Simulation summary

V2HfO7 (Pmmn)
functional: r²SCAN+U
bulk modulus K: 75 GPa

Cs5Ge3 (C2)
functional: r2SCAN
density: 3.05 g/cm^3
E_compound − E_competing phases: 29 meV/atom
cohesive energy: 2.09 eV per atom
DOS at the Fermi level: 0.31 per eV per atom

MoSc22LuSe24S24 (P1)
functional: r2SCAN
largest atomic magnetic moment: 1.88 Bohr magnetons
μ_0M_s: 0.00 T
energy change from FM to the most stable non-FM ordering: -2 meV per magnetic atom

Hf2Te (P4/nmm)
functional: r2SCAN
shear modulus: 30 GPa
elastic modulus (E): 73 GPa

AuFe8B8 (Immm)
functional: r2SCAN
ΔH_f: -0.20 eV per atom

RaTe3O9(001) (P21/m)
functional: HSE06, as a correction to r²SCAN
ionization energy of the lowest-energy surface (HSE06): 6.36 eV
electron affinity χ calculated with HSE06: 3.14 eV

Ir4Ca3Ge13(210) (Pm-3n)
functional: r2SCAN
remark: perhaps lowered by a distortion
surface energy: 0.98 J/m²

NaLi5Cu4Be5Sn4SiS20 (I-4), Ni on Cu's site
functional: the study of a defect (r²SCAN, against HSE06's band edges)
formation energy of the defect with the Fermi level at mid-gap, under growth conditions that favour it: 0.83 eV